Q: What does PBEsol give for hexagonal Cu2NiSe3 (copper nickel selenide) [No. 187]?
A: The calculated band gap is 0.00 eV.